polar orthorhombic (Pca21) ZrO2 with Sc on 12.5% of the cation sites and compensating vacancies on 3.12% of the O sites, (111) film at 0% biaxial strain, one quasi-random Zr28Sc4O62 cell, single domain, axis 1 the long one and 3 along the polarization as counted from fluorite
functional: r²SCAN
remark: not checked against measurements; the polar phase is strongly distorted
piezoelectric stress constant e31: 0.01 C m⁻²
piezoelectric stress constant e32: -1.53 C m⁻²
piezoelectric stress constant e15: -0.01 C m⁻²
piezoelectric stress constant e24: 0.77 C m⁻²

the reaction CH3CH2I* → CH2CH2I* + H* on Ir(111) precovered with 1.9 hfac per nm², 1.61 nm² cell, hfac: hexafluoroacetylacetonate
functional: r²SCAN+rVV10//rev-vdW-DF2
remark: not checked against measurements
ΔE_rxn (species adsorbed separately): 0.00 eV

reaction Ni(dmap)2* → Ni(CH3N(CH3)CH2C(CH3)O)(dmap)* + H* on Al/Ni-terminated NiAl(110) precovered with 2.4 CH3 per nm², 1.64 nm² cell, dmap: 1-dimethylamino-2-propoxide
functional: optB88-vdW//rev-vdW-DF2
remark: the same calculation in rev-vdW-DF2 missed its lab check on clean surfaces' barriers; any barrier to entering the layer is left out
transition-state energy referenced to the vapor-phase reactant: -0.72 eV

amorphous In2O3, O atom (bonded to 3 In at 2.03 to 2.09 Å), defect-free, quenched sample 5
functional: r²SCAN with semicore states
remark: such values missed their lab check; a learned potential made the glass
¹⁷O C_Q: 4.56 MHz

calcium difluoride (space group Fm-3m), nearest-neighbor F_i–H_i pair, charge 0, C3v symmetry, atom: the defect's H, with 1 F and 3 Ca as neighbours
functional: r²SCAN
Einstein wavenumber ν̃_E in the stiffest direction with the remaining atoms held fixed: 2537 cm^-1
Einstein wavenumber along the intermediate principal axis (all other atoms fixed): 1148 cm^-1
Einstein wavenumber along the softest principal axis (all other atoms fixed): 1147 cm^-1

argutite (germanium(IV) oxide), point defect Ir_Ge, spin magnetic moments of 2 and 1 μB in charge states +1 and 0, respectively
functional: DD-r²SCAN
configuration-coordinate difference ΔQ between the q = +1 and q = 0 equilibrium geometries: 0.86 amu^½ Å
maximum atomic displacement between charge states +1 and 0: 0.04 Å

amorphous In-Ga-Zn-O (In:Ga:Zn = 2:1:1), O atom (bonded to 1 In, 1 Ga and 2 Zn; 3.03 Å from the defect) at an O vacancy holding one H (charge -1; as H on metal; the missing O was bonded to 3 In and 1 Zn; nearest metals In at 1.8 Å, In at 2.1 Å, Zn at 2.2 Å, In at 2.3 Å and Ga at 3.2 Å)
functional: HSE06 on r²SCAN geometries
remark: such values missed their lab check; a learned potential made the glass; it may ionize in a larger cell; metals trap two of the electrons, and in HSE06 such forms are almost never as stable as charge +1
¹⁷O C_Q: 4.57 MHz

α-cristobalite SiO2(101) with 4.9 single silanols per nm², etch step (*NH)SiF(CH3)2 + HCl(g) → *NH2 + SiClF(CH3)2(g) (HCl breaking the last Si-N back bond), 1.63 nm² cell
functional: RPBE//r²SCAN+rVV10
remark: r2SCAN+rVV10 missed its lab check on barriers; a higher saddle may lie on the way; the saddle covers only a later part of the step
activation energy from the adsorbed state: 0.76 eV
TS energy relative to isolated reactants: 0.52 eV

amorphous In-Ga-Zn-O (In:Ga:Zn = 1:2:1), In atom (neighbours O at 2.10, 2.15, 2.15, 2.18, 2.20 and 2.27 Å; nearest metal In at 3.17 Å; 4.59 Å from the defect) at an O vacancy holding one H (charge 0; as H on metal; the missing O was bonded to 1 In, 2 Ga and 1 Zn; nearest metals Ga at 1.8 Å, In at 1.9 Å, Zn at 2.6 Å, Ga at 2.6 Å and In at 3.6 Å)
functional: LAK on r²SCAN geometries
remark: a learned potential made the glass; this form is never the stable one in HSE06
spin-up minus spin-down s-electron count in the atomic PAW sphere: 0.003 electrons
p spin population ρp inside the atom's PAW sphere: 0.002 electrons
local d spin magnetization in the PAW sphere: 0.001 electrons

C (space group Fd-3m), Mg on C's site next to interstitial H, charge +1, spin 1, about C3v symmetry, nucleus: C with 4 C at 1.50 to 1.60 Å and 1 Mg at 1.99 Å, 1.53 Å from the atom with the most spin, mean of 3 alike
functional: PBEsol on HSE06 geometries
A_iso(¹³C): -4.55 MHz
dipolar part of the ¹³C hyperfine interaction, (A∥ − A_iso)/2: 1.07 MHz
N↑ − N↓ in the atom's Voronoi cell: 0.009 electrons

interstitial O near the interface of amorphous HfO2 on amorphous InGaZn4O7, 1.6 Å into the amorphous HfO2 from interface 2, bonded to 1 O at charge +2, bonded to 1 Hf + 1 In + 2 Zn at charge -2
functional: r²SCAN
remark: one site in one model; the defect moves or rebonds away from this site; its depth differs with its charge; the same calculation in HSE06 missed its lab check
E(+1/-1) − EV, with EV of amorphous InGaZn4O7: 1.17 eV

the reaction SiH2I2* → SiH2I* + I* on Si-terminated tetragonal WSi2(112) precovered with 14.5 Si per nm², 1.24 nm² cell
functional: r²SCAN+rVV10//rev-vdW-DF2
remark: the same calculation in rev-vdW-DF2 missed its lab check on clean surfaces' barriers; the barrier may be far too high, as the path may not begin at the reactant's lowest pose; the search may have missed a lower arrangement of the layer
transition-state energy referenced to the vapor-phase reactant: -0.45 eV
ETS(covered) − ETS(clean), both relative to the gas phase: -0.02 eV

monoanion [Ce(C6H5O7)(OH)(H2O)4]⁻ in water solution, dodecahedral, doublet, ligand bound by 1 alcohol OH and 2 carboxyl O, protonated at coordinated alcohol O; ligand, in any protonation state: citrate
functional: ωB97M-V/SMD//B3LYP-D4 with 12 explicit outer waters
combined IAO charge of all outer-sphere H2O molecules: -0.35 e

gallium monoarsenide, nearest-neighbor As_Ga–Be_Ga pair, net charge +1 e
functional: r²SCAN
net atomic charge from Bader analysis for one As atom 1.4 Å from the center of the defect: -0.60 e
net atomic charge from Bader analysis for one As atom 2.0 Å from the center of the defect: 0.06 e
average partial charge from Bader analysis of 2 arsenic atoms 3.0 Å away from the defect center: -0.92 e
average partial charge from Bader analysis of 2 arsenic atoms 3.2 Å away from the defect center: -0.43 e
average partial charge from Bader analysis of 2 gallium atoms 3.4 Å away from the defect center: 0.66 e
net atomic charge from Bader analysis for one As atom 4.0 Å from the center of the defect: -0.91 e

gas-phase reaction TaCl5(NCMe) → TaCl5 + MeCN, NCMe: acetonitrile
functional: a collision-limit estimate on ωB97M(2)//PBE0-D3(BJ)
remark: not checked against measurements
upper-limit estimate of log10(k∞ / s⁻¹) at T = 200 °C: 8.4
upper-limit estimate of log10(k∞ / s⁻¹) at T = 300 °C: 10.0
upper-limit estimate of log10(k∞ / s⁻¹) at T = 400 °C: 11.0

amorphous Ta2O5 with 4.7 × 10¹⁴ OH groups/cm², reaction O-H* + O-Hf(C5H5)(NMe2)2* → (O)2Hf(C5H5)(NMe2)* + HNMe2 (later ligand exchange; following O-H* + HfCp(NMe2)3 → O-Hf(C5H5)(NMe2)2* + HNMe2; the grafted Hf is bonded to one O of the surface), 1.27 nm² supercell
functional: HSE06-D3(BJ)//r²SCAN+rVV10
remark: one patch of a glass that a learned potential made; the starting surface has a lower form
post-reaction slab LUMO (vs. vacuum, any volatile product removed): -2.22 eV

orthorhombic YF3 (space group Pnma), C on Y's site
functional: HSE06
C–F nearest-neighbour bond length for charge -3: 1.30 Å
distance of the C atom from the lattice site, charge -3: 2.06 Å
C–F nearest-neighbour bond length for charge -4: 1.37 Å
distance of the C atom from the lattice site, charge -4: 2.33 Å
C–F nearest-neighbour bond length for charge -5: 1.62 Å
distance of the C atom from the lattice site, charge -5: 3.83 Å

Ia-3 phase of In2O3 in which sulfur substitutes for 4.17% of the oxygen atoms (1.9×10²¹ dopants per cm³), periodic neutral impurities, r2SCAN lattice of the undoped host, spin-orbit coupling neglected
functional: HSE06 on r²SCAN geometries
remark: not checked against measurements
free carriers per dopant in the host bands: 0.00
computed band gap of the pristine host: 2.587 eV

wurtzite GaN (space group P63mc), Fe on Ga's site next to In on Ga's site, net spin 5 μB at charge 0 and 4 μB at charge -1, in a metastable form at charge -1
functional: HSE06 + one-dimensional multiphonon theory
remark: such values missed their lab check badly, and real capture can be far faster
direct non-radiative multiphonon capture cross-section for electrons at 300 K, defect initially in charge state 0: 2.7e-17 cm²
direct non-radiative multiphonon capture cross-section for electrons at 150 K, defect initially in charge state 0: 4e-17 cm²
direct non-radiative multiphonon capture cross-section for electrons at 450 K, defect initially in charge state 0: 2e-17 cm²
electron capture coefficient Cn at 300 K by direct multiphonon capture, initial charge state 0: 6.9e-10 cm³/s
thermal activation energy of σn near 300 K, electron capture at q = 0: -0.02 eV

nitrogen outdiffusion at the niobium (110) surface, 1.6 nitrogen atoms per square nanometer, reaching the best surface site from the best buried site no deeper than 2.15 Å
functional: rev-vdW-DF2 + harmonic transition-state theory
remark: this method missed its lab check
lg(k/s⁻¹) at 200 °C: 4.0
lg(k/s⁻¹) at 300 °C: 5.6
lg(k/s⁻¹) at 400 °C: 6.8

interfacial diffusion of B at the Mo(110)/TiN(111) coincidence interface with Ti-terminated TiN, surface cell ratio 14:13, misorientation 0.8°, ε1 = 0.2% and ε2 = -2.7% in TiN
functional: RPBE
remark: the same calculation in r2SCAN missed its lab check; an idealized interface
activation energy for diffusion along [-111] (including any defect formation energy): 2.12 eV
activation energy for diffusion along [1-12] (including any defect formation energy): 2.12 eV
minimum activation energy over directions, referenced to bulk diffusion: 0.92 eV
minimum Qgb plus segregation energy, relative to lattice diffusion: -0.81 eV

clean (10-10)-oriented AlN surface, C atom (in C4F3; bonded to 2 C, and to N of the surface) of reacted hexafluorobutadiene (split into 3 × F (on Al) and C4F3 (on Al and N)), adsorbate coverage of 1.08 per nm²
functional: PBEsol ΔSCF on r²SCAN+rVV10 geometries
remark: its lab check passed, but had no case like this; other products may be lower; less sure, as electrons probably drifted into a level that the hole pulls down
C 1s binding energy (referenced to the vacuum level of the adsorbate-free surface, calibrated to one measured line): 291.31 eV

*CH2C(O)CHC(CH2)O + *O → *CH2C(O)CHC(CH)O + *OH on Pt(111)
functional: optB88-vdW//rev-vdW-DF2
remark: not checked against measurements
ΔE_rxn (species adsorbed separately): 0.20 eV

Al(C2H5)2F(a) → Al(C2H5)2(a) + F(a) on the Al-terminated (10-11) face of Ni2Al3
functional: optB88-vdW//rev-vdW-DF2
remark: the same calculation in rev-vdW-DF2 missed its lab check
activation energy from the adsorbed reactant: 0.62 eV
transition-state energy referenced to the vapor-phase reactant: -1.40 eV

individual Ge atom on an uncovered TiC(100) substrate
functional: transition-state theory on rev-vdW-DF2 with r²SCAN+rVV10's prefactor
remark: the same calculation in r2SCAN+rVV10 missed its lab check on barriers
Γ_hop per path in the easiest direction at 25 °C: 6.1e+09 s⁻¹
Γ_hop per path in the easiest direction at 100 °C: 1.8e+10 s⁻¹
Γ_hop per path in the easiest direction at 250 °C: 6.2e+10 s⁻¹

a shorted capacitor of polar (Pca21) Hf0.5Zr0.5O2 (001) between Ti-ended TiN(111) electrodes, 8 cation planes thick, ordered alloy, rock-salt TiN strained to fit the film, abrupt single-domain model, polarization counted from cubic fluorite, with 1/2 H added for each outermost cation at its top interface
functional: LDA on r²SCAN+rVV10 geometries
remark: not checked against measurements
interface-averaged electron Schottky barrier in the up-polarized state minus that in the down-polarized state: 0.44 eV
energy difference between polarization states (up minus down): 0.21 J/m2

Y–O bond cleavage in Y(OH)F(H2O)-OY(OH)2(H2O) (a cluster model of Y2O3) by HCl in aqueous solution, pathway with the new ligand coordinating to the metal first, 3 additional explicit waters, preformed etchant complex at 1 mol/L
functional: ωB97M-V/C-PCM//B3LYP-D4
remark: this method missed its lab check; the change with temperature is unreliable; the metal has fewer neighbors than in many solids, so may react far more easily than its film; the metal may hold too few waters; ωB97M-V's barriers on metals are below measured ones; forms with a further bridge, which can be much lower, were left out
log10(k_Eyring/s⁻¹) per bond at 80 °C with 1 mol/L pre-associated etchant: 2.1

amorphous Al2O3 with 7.2 OH per nm², C atom (bonded to 3 H and C; 5.2 Å above the adsorbate-free surface's top heavy atom; one of 3 alike) of intact adsorbed Hf(NEtMe)4, coverage 0.45 per nm²
functional: r²SCAN ΔSCF on r²SCAN+rVV10 geometries
remark: not checked against measurements; one small patch, and a learned potential made the glass; the surface is metastable, as it has a lower form; at best metastable, as a reacted form is lower
C 1s XPS chemical shift with respect to C bonded to 3 H and one C in gaseous tetrakis(ethylmethylamido)hafnium: 0.01 eV
initial-state component of the C 1s core-level binding energy shift, referenced to C bonded to 3 H and C in isolated gas-phase Hf(NEtMe)4: 0.57 eV
final-state (screening) contribution to the C 1s core-level shift relative to C bonded to 3 H and C in gaseous Hf(NEtMe)4: -0.56 eV

NH3(ads) on Ru(10-15) with an initial acetylacetonate coverage of 1.8 per nm², 1.69 nm² cell, acac: acetylacetonate
functional: rev-vdW-DF2
remark: this method missed its lab check on clean surfaces; the clean surface's cell may differ in width
shift in adsorption energy vs. the clean surface (positive if weaker): -0.34 eV

a shorted capacitor of polar (Pca21) Hf0.5Zr0.5O2 (111) between Ir(111) electrodes, 6 cation planes thick, ordered alloy, fcc Ir strained to fit the film, abrupt single-domain model, polarization counted from cubic fluorite, with 1/2 O removed and 1/2 N added for each outermost cation at its top interface, polarized toward the top interface
functional: LDA on r²SCAN+rVV10 geometries
remark: not checked against measurements; includes any change in the interface's reconstruction
energy change from the stoichiometric interface (relative to O2 and N2 at 0 K, uncorrected): 2.51 eV per O replaced

hexagonal lanthanum sesquioxide (space group P-3m1), nearest-neighbor Be_La–V_La pair, minimum-energy geometry along the jump path
functional: r²SCAN
remark: the pair may not be bound; a rival form or path lies close; an unsure charge correction; not checked against measurements
relaxation volume ΔV_rel of the -4 charge state, Fermi energy at the valence band edge: 0.7 Å3
charge-state -4 relaxation volume, Fermi level pinned to the conduction band edge: -0.5 Å3

oxygen interstitial close to the amorphous Al2O3/amorphous In3GaZn2O8 interface, in a-Al2O3, 2.3 Å from interface 1, bonded to 2 O when q = +2 and to 1 Al + 1 In + 1 Zn when q = -2
functional: TASK
remark: one site in one model; a metastable level in HSE06; the glass itself may hold the carrier; its depth differs with its charge; the same calculation in HSE06 missed its lab check
E(-1/-2) − EV, with EV of amorphous In3GaZn2O8: 0.82 eV